When NbWS3Se [P3m1] (+3% (0001) biaxial strain, out-of-plane dimension fixed) is calculated with LDA, the mean density of states in a window of roughly ±0.2 eV centred on EF is 0.487 states/eV per atom.
When Ba2RuNbO6 [P4/mmm] (+1% [110] uniaxial strain) is calculated with LAK, the mean density of states in a window of roughly ±0.2 eV centred on EF is 0.199 states/eV per atom, the near-EF spin polarization is -82.42 % and the largest atomic spin magnetic moment is 0.836 μB.